Simulation summary

Q: What does r2SCAN give for an In atom (bonded to 5 O; 2.43 Å from the defect) at an O vacancy (charge +2; the missing O was bonded to 4 In and 1 Zn; nearest metals Zn at 2.3 Å, In at 2.4 Å, In at 2.4 Å, In at 2.5 Å and In at 2.8 Å) in a-InZnO (In:Zn = 2:1) (remark: such values missed their lab check, which had only other elements; a learned potential made the glass; includes a lasting rearrangement of the glass; the sign means little, as η is near 1)?
A: The ¹¹⁵In nuclear quadrupole coupling constant (C_Q) is -293 MHz and the EFG asymmetry parameter η is 0.95.